When the gas-phase reaction Ru(C6H6)(chd) → Ru(chd) + C6H6 (chd: 1,3-cyclohexadiene) is calculated with CCSD(T)//PBE0-D3(BJ) (remark: not checked against measurements), the enthalpy of reaction at 298 K is 331.3 kJ mol⁻¹. We ran RPBE//rev-vdW-DF2 on N2H4* + F* -> NH2NH* + HF* on Mo (321) and found that its activation barrier from reactants adsorbed at infinite separation is 1.27 eV.